DFT results

compound & theory & r2SCAN wavenumber of the lowest Γ-point optical phonon (negative when imaginary) [cm-1] & r2SCAN frequency of the highest-lying Γ phonon before the LO-TO correction [cm-1] & minimum r2SCAN phonon frequency at cell-doubling zone-boundary points (negative if imaginary) [cm-1] & largest imaginary phonon frequency (r2SCAN, given as negative, 0 if none) [cm-1] & maximum phonon frequency (r2SCAN) [cm-1] \\
\hline
perovskite LaYO$_3$ & r2SCAN, harmonic & 64 & 608 & -15 & -15 & 612 \\